Computed values

IrSi [Pnma], dissolved Ni, rich limits set by the pure elements or spontaneous vacancies, ignoring other compounds; RPBE on r²SCAN geometries (remark: the same calculation in r2SCAN missed its lab check; this route is in doubt); Ir-rich equilibrium activation enthalpy of diffusion via V_Ir, with its most stable site as the zero of energy: 4.36 eV; activation energy for Si-vacancy-mediated diffusion at equilibrium under Ir-rich conditions, referenced to the most stable site: 3.36 eV; activation energy for Ir-vacancy-mediated diffusion at equilibrium under Si-rich conditions, referenced to the most stable site: 3.04 eV; Si-rich equilibrium activation enthalpy of diffusion via V_Si, with its most stable site as the zero of energy: 7.34 eV